{"compound": "cubic Al3BP4", "space_group": "P-43m", "method": "WC", "energy of mixing from BP and AlP in the F-43m structure [meV/atom]": 159.3}